Calculated properties

| Crystal | Space group | Case | Method | Remark | Result |
|---|---|---|---|---|---|
| WMoO<sub>6</sub> | P2<sub>1</sub>/m | -2.4% strain applied along the [010] axis | rev-vdW-DF2 | - | largest W–ligand distance in the first coordination shell 2.070 Å; average strain perpendicular to the loading direction 1.319 % |
| WMo | Pmmm | -4.5% equibiaxial strain in (100) | PBEsol | - | largest W–ligand distance in the first coordination shell 2.684 Å; strain component in the direction normal to (100) 4.099 % |
| W<sub>2</sub>RhCo<sub>5</sub> | Amm2 | - | PBEsol | - | largest W–ligand distance in the first coordination shell 2.642 Å |
| Nb<sub>2</sub>TiWO<sub>8</sub> | Cm | external pressure of 3 GPa | r2SCAN | doubtful: the cells may differ in a second way, such as a distortion that only some of them made, so their differences needn't come from the stated change | largest W–ligand distance in the first coordination shell 2.244 Å; relative change in volume ΔV/V<sub>0</sub> -4.094 % |
| W<sub>2</sub>Mo | Cmme | - | r2SCAN | - | largest W–ligand distance in the first coordination shell 2.749 Å |
| W<sub>2</sub>MoO<sub>9</sub> | Cmmm | -1.5% equibiaxial strain in (001) | PBEsol | - | largest W–ligand distance in the first coordination shell 1.905 Å; strain component in the direction normal to (001) 0.175 % |
| WGeSi | Cmcm | +1.6% strain applied along the [100] axis | LDA | - | largest W–ligand distance in the first coordination shell 2.704 Å; average strain perpendicular to the loading direction -0.216 % |
| WMo<sub>3</sub>S<sub>5</sub>Se<sub>3</sub> | Cm | +1.6% equibiaxial strain in (100) | PBE+D3(BJ) | - | largest W–ligand distance in the first coordination shell 2.542 Å; strain component in the direction normal to (100) -0.558 % |
| SnWO<sub>5</sub> | Pm | -2.4% strain applied along the [001] axis | PBE | - | largest W–ligand distance in the first coordination shell 2.043 Å; average strain perpendicular to the loading direction 0.354 % |